Calculated properties

Calculations on NiCuSi [P-62m, #189] with r²SCAN yield a density ρ of 7.07 g cm⁻³, an energy relative to competing phases of 88 meV/atom, a cohesive energy of 4.64 eV atom⁻¹ and a D(E_F) of 0.30 per eV per atom.
Calculations on PbF₂ [P4₁2₁2, #92] with PBE yield a magnetic moment of 0.00 μ_B/atom.
With r2SCAN+U, we obtain for CsHgFeF₆ [F-43m, #216] a density ρ of 5.34 g cm⁻³.
Calculations on Sr2HfNbO6 [P21/c] (bands: r2scan, kelvin: 600) with r2SCAN+DMFT on the frontier bands at 600 K, paramagnetic yield a paramagnetic-state persistent on-site moment (one Cartesian component) from dynamical mean-field theory on the frontier bands of 1 μ_B.